α-gallium nitride, Li_Ga-Sc_Ga associate, charge 0, spin 1, about Cs symmetry, nucleus: Ga with 4 N at 1.93 to 1.94 Å, 1.94 Å from the atom with the most spin, mean of 2 alike / HSE06 / nuclear quadrupole coupling constant (NQCC) of gallium-69: 13.0 MHz / asymmetry parameter η: 0.12 / ∫(ρ↑ − ρ↓) dV over the atom's Voronoi cell: -0.007 electrons / integrated s spin density inside the atomic PAW sphere: -0.006 electrons / site-projected net spin of p character (PAW sphere): -0.010 electrons / d contribution to the site's PAW-sphere spin magnetisation: 0.009 electrons
beta-Ga2O3 (space group C2/m), In on Ga's site next to a vacancy of Ga, charge -1, spin 1, on the Ga site with 4 O at a mean 1.84 Å and the Ga site with 6 O at a mean 2.00 Å, about Cs symmetry, nucleus: Ga with 6 O at 1.97 to 2.00 Å, part of the defect, 3.78 Å from the atom with the most spin / PBEsol on HSE06 geometries / nuclear quadrupole coupling constant (NQCC) of gallium-69: 10.4 MHz / ∫(ρ↑ − ρ↓) dV over the atom's Voronoi cell: -0.002 electrons
rock-salt magnesium oxide, Ga_Mg-Sc_Mg associate, charge +1, spin 1/2, about C2v symmetry, nucleus: Ga with 4 O at 2.02 to 2.17 Å, part of the defect and with the most spin / r²SCAN on HSE06 geometries (remark: this charge is never the stable one) / nuclear quadrupole coupling constant (NQCC) of gallium-69: -9.50 MHz / ∫(ρ↑ − ρ↓) dV over the atom's Voronoi cell: 0.406 electrons
monoclinic IGZO (InGaZnO4) (space group P2/m, no. 10), Li_Zn-F_i associate, Ga and Zn ordered in rows, charge -1, spin 1/2, about C1 symmetry, nucleus: Ga with 4 O at 1.82 to 1.87 Å, 1.82 Å from the atom with the most spin / r²SCAN on HSE06 geometries / nuclear quadrupole coupling constant (NQCC) of gallium-69: -14.4 MHz / ∫(ρ↑ − ρ↓) dV over the atom's Voronoi cell: -0.008 electrons